| Crystal | Symmetry | Case | Functional | Result |
|---|---|---|---|---|
| hexagonal hafnium ditelluride | #186 | at 1.5 gigapascals | rVV10 | lowest optical phonon frequency at Γ (imaginary shown as negative) 20.98 cm-1 |
| tetragonal LaZrBi | #129 | - | HSEsol | lowest optical phonon frequency at Γ (imaginary shown as negative) 65.59 cm-1 |
| hexagonal K₂AuCuTe₂ | #187 | - | DFT-r2SCAN | lowest optical phonon frequency at Γ (imaginary shown as negative) 30.74 cm-1 |
| epsilon-tricobalt nitride | - | (112̄0) biaxial strain, ε∥ = -2.25%, ε⊥ = 0 | PET-OMat-S (machine-learned potential) | lowest optical phonon frequency at Γ (imaginary shown as negative) 147.6 cm-1 |
| Pb4CdSTe4 | R-3m | -0.8% biaxial strain in the (0001) plane | DFT-r2SCAN | lowest optical phonon frequency at Γ (imaginary shown as negative) 28.95 cm-1 |
| monoclinic Ta₁₀AgAu | #12 | - | DFT-PBEsol | lowest optical phonon frequency at Γ (imaginary shown as negative) 36.16 cm-1 |
| trigonal TaNbSi₃C₅ | #156 | - | DFT-HSE06 | lowest optical phonon frequency at Γ (imaginary shown as negative) 60.26 cm-1 |
| Ti2RuCu | Fm-3m | - | DFT-PBEsol | lowest optical phonon frequency at Γ (imaginary shown as negative) 142.7 cm-1; total EPC strength λ 0.388; electronic mean free path ℓ at room temperature 3.800 nm |
| tetragonal Al₄P₃As | #115 | - | GFN1-xTB (tight binding) | lowest optical phonon frequency at Γ (imaginary shown as negative) 75.57 cm-1 |
| Sc2CoIn | P4/mmm | -1% biaxial strain in the (100) plane | PET-OMat-S (machine-learned potential) | lowest optical phonon frequency at Γ (imaginary shown as negative) 107.5 cm-1 |
| orthorhombic MgSiN2 | Pna21 | -2.4% uniaxial strain along [100] | DFT-r2SCAN | lowest optical phonon frequency at Γ (imaginary shown as negative) 220.5 cm-1; mean electronic dielectric constant ε∞ 4.078; long-wavelength index of refraction (isotropic average) 2.019 |
| tetragonal HfSnS₄ | #82 | - | DFT-PBEsol | lowest optical phonon frequency at Γ (imaginary shown as negative) 62.39 cm-1; mean electronic dielectric constant ε∞ 5.765; long-wavelength index of refraction (isotropic average) 2.401 |
| monoclinic Tl₃In₂Cl₂Br₃ | #8 | -2.4% isotropic strain within the (001) plane | DFT-HSE06 | lowest optical phonon frequency at Γ (imaginary shown as negative) 25.20 cm-1 |
| ZrS3 | P21/m | +1.5% uniaxial strain along [100] | MACE-MPA-0+D3(BJ) (machine-learned potential) | lowest optical phonon frequency at Γ (imaginary shown as negative) 58.15 cm-1 |
| monoclinic Cs₂Al₂Sb₂S | #12 | - | PET-OMAD-S (machine-learned potential) | lowest optical phonon frequency at Γ (imaginary shown as negative) 38.36 cm-1 |
| rhombohedral MgZn₃S₂Se₂ | #160 | - | MACE-MPA-0 (machine-learned potential) | lowest optical phonon frequency at Γ (imaginary shown as negative) 43.06 cm-1 |